First-principles data

[r2SCAN on HSE06 geometries] Si, Au(Si), charge 0, spin 1/2, about C1 symmetry, nucleus: Si with 3 Si at 2.33 to 2.36 Å and 1 Au at 2.44 Å, with the most spin (remark: not the lowest state that a search found; the ground state is unsure; the isotropic part lacks core polarization): isotropic ²⁹Si hyperfine parameter A_iso = -101 MHz, axial component b of the ²⁹Si hyperfine tensor (A∥ = a + 2b) = -24.8 MHz
[r2SCAN on HSE06 geometries] alpha-quartz O₂Si (#154), nearest-neighbor V(Si)–Liᵢ pair, charge -2, spin 1/2, about C1 symmetry, nucleus: Si with 4 O at 1.59 to 1.65 Å, 3.59 Å from the atom with the most spin (remark: HSE06, which gave the structure, may spread the hole too far; the isotropic part lacks core polarization): isotropic ²⁹Si hyperfine parameter A_iso = 1.83 MHz, axial component b of the ²⁹Si hyperfine tensor (A∥ = a + 2b) = -3.61 MHz
[r2SCAN on HSE06 geometries] m-HfO₂, nearest-neighbor Si(Hf)–V(O) pair, charge +1, spin 1/2, on the O site with 3 Hf at a mean 2.08 Å, about C1 symmetry, nucleus: Si with 4 O at 1.67 to 1.72 Å, part of the defect, 3.33 Å from the atom with the most spin (remark: this charge is never the stable one; the isotropic part lacks core polarization): isotropic ²⁹Si hyperfine parameter A_iso = 0.70 MHz, axial component b of the ²⁹Si hyperfine tensor (A∥ = a + 2b) = -0.37 MHz
[PBEsol on HSE06 geometries] beta-Si3N4 (P63/m), interstitial O next to interstitial O, charge -1, spin 1/2, about C1 symmetry, nucleus: Si with 4 N at 1.72 to 1.74 Å, 2.61 Å from the atom with the most spin (remark: the isotropic part lacks core polarization): isotropic ²⁹Si hyperfine parameter A_iso = -52.0 MHz, axial component b of the ²⁹Si hyperfine tensor (A∥ = a + 2b) = -4.72 MHz
[DD-PBE0 on HSE06 geometries] 4H-CSi (#186), Ni(Si), 4H polytype, charge -1, spin 3/2, on the hexagonal site of Si, about C3v symmetry, nucleus: Si with 4 C at 1.88 to 1.89 Å, 6.17 Å from the atom with the most spin, mean of 3 alike (remark: the isotropic part lacks core polarization): isotropic ²⁹Si hyperfine parameter A_iso = -1.49 MHz, axial component b of the ²⁹Si hyperfine tensor (A∥ = a + 2b) = -0.14 MHz
[r2SCAN on HSE06 geometries] N₂OSi₂ (#36), nearest-neighbor C(N)–V(O) pair, charge 0, spin 1/2, about C1 symmetry, nucleus: Si with 1 O at 1.63 Å, 2 N at 1.72 Å and 1 C at 1.82 Å, 1.82 Å from the atom with the most spin (remark: the isotropic part lacks core polarization): isotropic ²⁹Si hyperfine parameter A_iso = 37.0 MHz, axial component b of the ²⁹Si hyperfine tensor (A∥ = a + 2b) = 0.93 MHz
[DD-PBE0 on HSE06 geometries] zinc-blende GeSi (#216), V(Si), an ordered alloy, charge -3, spin 1/2, about C2v symmetry, nucleus: Si with 4 Ge at 2.41 to 2.47 Å, 2.47 Å from the atom with the most spin, mean of 2 alike (remark: the isotropic part lacks core polarization): isotropic ²⁹Si hyperfine parameter A_iso = -47.0 MHz, axial component b of the ²⁹Si hyperfine tensor (A∥ = a + 2b) = -6.56 MHz